Calculated properties

Rh in R-3m by DFT-r2SCAN -> density ρ 12.43 g cm⁻³, average nearest-neighbor distance ⟨d_NN⟩ 2.677 Å, unit cell dimension a 2.691 Å, length of lattice vector c 19.73 Å, average nearest-neighbor distance at the 12-coordinate Rh site 2.689 Å [expt.: Rh (fcc, Fm-3m): density = 12.44 g/cm³ (293 K)]
Rb3Cl2Br in P-3m1 by DFT-HSE06 -> density ρ 2.916 g cm⁻³, average nearest-neighbor distance ⟨d_NN⟩ 3.364 Å, unit cell dimension a 4.780 Å, length of lattice vector c 11.72 Å, average nearest-neighbor distance at the 6-coordinate Rb site 3.382 Å
Ca2Au3Si in R-3m, No. 166 by DFT-r2SCAN -> density ρ 9.657 g cm⁻³, average nearest-neighbor distance ⟨d_NN⟩ 2.831 Å, unit cell dimension a 5.710 Å, length of lattice vector c 12.77 Å, average nearest-neighbor distance at the 12-coordinate Au site 3.013 Å
CsPbAlCl6 in P312, No. 149 by DFT-r2SCAN -> density ρ 3.070 g cm⁻³, average nearest-neighbor distance ⟨d_NN⟩ 2.533 Å, unit cell dimension a 6.979 Å, length of lattice vector c 7.435 Å, average nearest-neighbor distance at the 6-coordinate Al site 2.345 Å
AlRh2NiC in P4/mmm by DFT-r2SCAN -> density ρ 8.361 g cm⁻³, average nearest-neighbor distance ⟨d_NN⟩ 2.100 Å, unit cell dimension a 4.011 Å, length of lattice vector c 3.747 Å, average nearest-neighbor distance at the 12-coordinate Al site 2.775 Å
zinc-blende MgTe, +1.2% uniaxial strain along [110] by DFT-r2SCAN -> density ρ 3.727 g cm⁻³, average nearest-neighbor distance ⟨d_NN⟩ 2.798 Å, min. Te–1NN distance 2.798 Å, maximum first-shell bond length around tellurium 2.804 Å, strain averaged over the two transverse directions -0.402 % [expt.: unstrained MgTe (β, wurtzite, P63mc): density = 3.81 g/cm³]
ZrMoN in P31m, No. 157 by DFT-r2SCAN -> density ρ 8.082 g cm⁻³, average nearest-neighbor distance ⟨d_NN⟩ 2.144 Å, unit cell dimension a 5.338 Å, length of lattice vector c 5.025 Å, average nearest-neighbor distance at the 3-coordinate Zr site 2.258 Å
WRuAl2 in Ama2, No. 40 by DFT-r2SCAN -> density ρ 9.674 g cm⁻³, average nearest-neighbor distance ⟨d_NN⟩ 2.584 Å, unit cell dimension a 4.549 Å, b lattice parameter 9.392 Å, length of lattice vector c 5.446 Å, average nearest-neighbor distance at the 12-coordinate Al site 2.738 Å